DFT results

Task: estimate the PBEsol result for CuAu-ordered GaAlN2 (P-4m2) (at 8 GPa).
Answer: unit cell dimension a 3.103 angstrom, lattice parameter c 4.365 angstrom, crystal density 4.927 g/cm³, average nearest-neighbor distance 1.884 angstrom, minimum first-shell distance around Ga 1.923 angstrom and longest center-to-vertex distance in the Ga coordination polyhedron 1.923 angstrom

Task: estimate the r²SCAN result for MgSiO3 (R32) (at 2 GPa).
Answer: unit cell dimension a 4.822 angstrom, lattice parameter c 12.74 angstrom, crystal density 3.897 g/cm³, average nearest-neighbor distance 1.832 angstrom, minimum first-shell distance around Mg 1.929 angstrom and longest center-to-vertex distance in the Mg coordination polyhedron 2.153 angstrom
Measurements on MgSiO3 (enstatite, Pbca) at ambient pressure find a density of 3.25 g/cm³ (natural gem material, typical value).